crystal & symmetry & case & method & remark & magnetic moment [μB/atom] \\
\hline
FeO$_{6}$Pb$_{2}$Ti & Fm$\bar{3}$m & - & DFT-LDA & - & 0.21 \\
NpSbTe & P4/nmm & - & r2SCAN meta-GGA & - & 1.28 \\
manganese(II) sulfate & C2/c & - & WC & not the ground state & 0.83 \\
GeMnTe$_{4}$Tl$_{2}$ & I$\bar{4}$2m & - & DFT-LDA & - & 0.00 \\
Co$_{3}$GeOs$_{2}$ & P$\bar{3}$m1 & cell parameters taken from Fe$_{2}$Co$_{3}$Ge & DFT (PBEsol) & - & 0.01 \\
AlGa$_{2}$InMn$_{2}$ & Amm2 & - & r2SCAN meta-GGA & - & 0.78 \\
Al$_{3}$Ir$_{2}$Mn & P4/mmm & - & rMS-RPBEl & - & 0.27 \\
B$_{6}$CrNb$_{2}$ & P6/mmm & cell parameters taken from V$_{2}$CrB$_{6}$ & DFT (PBEsol) & - & 0.11 \\
Ag$_{2}$CoCu$_{6}$Ni$_{6}$ & Fmm2 & P = 2 GPa & OFR2 & - & 0.32 \\
HHoTe & P$\bar{6}$m2 & - & r2SCAN meta-GGA & not the ground state & 1.30 \\
FeInNZn$_{2}$ & P4/mmm & - & r2SCAN meta-GGA & not the ground state; doubtful: the cell isn't fully relaxed & 0.63 \\
Hf2ZrVN4 & Pmmm & at 6 GPa & DFT-LDA & - & 0.00 \\
HfSe$_{4}$V & P2$_{1}$/m & FM spin arrangement & MVS & - & 0.18 \\
Au$_{5}$Mn & Amm2 & - & r2SCAN meta-GGA & - & 0.00 \\
MnP$_{2}$Se$_{2}$ & P$\bar{3}$m1 & - & rev-vdW-DF2+SOC & - & 0.41 \\
Co3Ni & R-3m & +3% biaxial strain in the (0001) plane, other dimensions held & DFT-LDA & - & 1.37 \\
vanadium ditelluride & P6$_{3}$mc & - & HSE06 hybrid DFT & - & 0.49 \\
AlCrHfRu & F$\bar{4}$3m & - & r2SCAN meta-GGA & - & 0.75 \\
Al$_{4}$MnPd$_{2}$ & R$\bar{3}$m & cell parameters taken from MnNi$_{2}$Al$_{4}$ & DFT (PBEsol) & - & 0.20 \\
Cs$_{4}$IrS$_{4}$ & C2/m & - & PBEsol+SOC & not the ground state & 0.30 \\
Mn$_{4}$Si$_{3}$SnSr$_{2}$ & Amm2 & - & BEEF-vdW & - & 0.78 \\
Mn2SnSe4 & I-42m & - & MVS & - & 0.00 \\
GaNiPd$_{2}$ & P4/mmm & - & r2SCAN+SOC & - & 0.18 \\
NiPS3 & C2/m & - & rev-vdW-DF2 & - & 0.00 \\
TaMn2In & P4/mmm & spins alternating (100) planes & DFT (PBEsol) & - & 0.00 \\
Fe2Rh2Pd3 & R3m & - & HSE06 hybrid DFT & - & 1.31 \\
CuGe$_{2}$MnSr & F222 & ordered I$\bar{4}$m2 structure & DFT-LDA & - & 0.62 \\
CFe$_{6}$Si$_{2}$ & P$\bar{6}$2m & FM spin arrangement & DFT-LDA & - & 1.25 \\
CsEuTe$_{2}$ & P6$_{3}$/mmc & +2.4% uniaxial deformation along [0001] & PBEsol+SOC & - & 1.55 \\
CCrFe$_{2}$Sn & P4/mmm & -1% (001) biaxial strain & r2SCAN meta-GGA & - & 1.26 \\
Al$_{2}$FeHg$_{2}$Mn$_{3}$ & Fmmm & cell parameters taken from Mn$_{3}$FeZn$_{2}$Al$_{2}$ & HSE06 hybrid DFT & - & 1.76 \\
Sr6FeCoC8 & P-1 & on the lattice of Ba6FeCoC8 & HSE06 hybrid DFT & - & 0.05 \\